amorphous-phase InGaZnO₄, reaction Zn-O + NH3 → Zn-NH2 + H-O of one molecule with one Zn-O bond, at one 1.97 Å bond picked for a low transition state, with the attacked Zn bonded to 5 O, and the leaving O to 2 Zn, 1 Ga and 1 In at angles of 91°, 104° and 148° to the bond, at the transition state by r2SCAN+rVV10 (remark: a learned potential made the glass; other bonds change too; the attacked bond doesn't fully break; a higher saddle may lie on the way) => imaginary wavenumber ν̃‡ with the spectator glass atoms fixed 101 cm⁻¹, Zn–O distance for the scissile bond (attacked to departing atom) 2.13 Å, interatomic distance from the attacked Zn center to the N of the reacting molecule 2.40 Å, distance of the transferred hydrogen atom from the molecule's nitrogen atom 2.01 Å, distance between the leaving O and the transferred H 0.98 Å